First-principles data

We ran r²SCAN+U on tetragonal Ca10CoCr9O40 (I-4m2, No. 119) (element: O) and found that its energy of a vacancy of O in a face is -0.67 eV.